Crystal, Symmetry, System, Theory, Remark, Formation enthalpy [eV]
ordered Ga0.25Al0.75N, "P-43m, no. 215", "neutral Ga vacancy defect (VGa), 32-atom cell, chemical potentials of the pure elements", PET-OMat-S+D3(BJ) (machine-learned potential), -, 7.86
Ge1 Mo1 Si7 W3, "Pmm2, no. 25", "neutral Ge on the Si site (GeSi) (site 1 of 5), 24-atom cell, chemical potentials of the pure elements", LAK, doubtful: it includes the strain energy of another functional's geometry, 0.80
Mg1 O2 Pb1, "P4mm, no. 99", "neutral Mg vacancy defect (VMg) (site 3 of 3), 24-atom cell, chemical potentials of the pure elements", PET-MAD-S 1.6 (machine-learned potential), doubtful: it includes the strain energy of another functional's geometry, 7.40
ZrTi2N3, P-3m1, "neutral Zr-on-Ti antisite, 24-atom cell, from the pure elements", optB88-vdW, doubtful: it includes the strain energy of another functional's geometry, 0.26
rock-salt cadmium(II) oxide, -, "neutral H in an interstitial position (H_i), in the cadmium-rich limit, using a cell of 32 atoms", PBE, doubtful, 0.21
Cd4 Hg2 S1 Te5, "P3m1, no. 156", "neutral Hg on the Te site (HgTe) (site 4 of 5), 36-atom cell, chemical potentials of the pure elements", PBEsol, doubtful: it includes the strain energy of another functional's geometry, 2.35
Cd1 Hg1 S3 Zn1, "P3m1, no. 156", "neutral Hg on the Zn site (HgZn), (0001) biaxial strain ε = +2% (indexed on the ordered crystal's axes), 24 atoms per cell, elemental reference states", PBE, -, 1.07
Mg4H2O5, P-3m1, "neutral O vacancy (site 3 of 3), 44-atom cell, from the pure elements", PBE+D3(BJ), -, 6.96